crystal, case, method, remark, log10 of the uptake rate on Ru(0001) over that on SiO2 (250 °C), log10 of the uptake rate on Ru(0001) over that on SiO2 (350 °C)
clean (0001) surface of ruthenium in comparison with amorphous SiO2 bearing 4.1 OH per square nanometer, "initial uptake of (ethylcyclopentadienyl)(pyrrolyl)ruthenium with no inhibitor, at 10 Pa precursor", transition-state theory on r2SCAN+rVV10 (no better than guessing on published processes), "this method missed its lab check on sticking probabilities; first steps on ideal surfaces, not a film's selectivity; one patch of a glass that a learned potential made; the slab has a lower form; this approach missed its lab check on selectivity; uptake on Ru(0001) may be too high; uptake on SiO2 is rough", 5.8, 4.9